Within HSE06, a substitutional Hg dopant (Hg_Ge) in germanium (Ge) (at the measured lattice, charge -1, spin 1/2, about Cs symmetry, nucleus: Ge with 4 Ge at 2.44 to 2.45 Å, 3.94 Å from the atom with the most spin) (remark: probably depends on the cell's size; sensitive to the k-mesh; the isotropic part lacks core polarization) is found to have an isotropic ⁷³Ge hyperfine coupling a of -4.68 MHz and an axial ⁷³Ge hyperfine coupling b (A∥ = a + 2b) of -1.60 MHz.
A Si dopant on a Ge site next to a Ge-site vacancy (Si_Ge–V_Ge) in tetragonal germanium oxide (charge -3, spin 1/2, about C1 symmetry, nucleus: Ge with 6 O at 1.88 to 1.93 Å, 3.16 Å from the atom with the most spin) was studied in PBEsol on HSE06 geometries (remark: the isotropic part lacks core polarization), where its isotropic ⁷³Ge hyperfine coupling a equals 2.19 MHz and its axial ⁷³Ge hyperfine coupling b (A∥ = a + 2b) equals -0.07 MHz.
Within r2SCAN on HSE06 geometries, Fe on Si's site in zinc-blende SiGe [F-43m] (an ordered alloy, charge 0, spin 2, about C3v symmetry, nucleus: Ge with 3 Si at 2.39 to 2.40 Å and 1 Fe at 2.47 Å, 2.47 Å from the atom with the most spin) (remark: a mean over unlike nuclei or directions; the isotropic part lacks core polarization) is found to have an isotropic ⁷³Ge hyperfine coupling a of -0.30 MHz and an axial ⁷³Ge hyperfine coupling b (A∥ = a + 2b) of 0.84 MHz.